First-principles data

HSE12s gives the (010) surface of BaCu2P4 (space group Fddd) (12.6 Å film) a density of states within about 0.2 eV of the Fermi level of 0.054 states/eV per atom.

rVV10 predicts that monoclinic Mo2Re2S5Te3 (space group Pm, #6) has a theoretical band gap of 0.00 eV.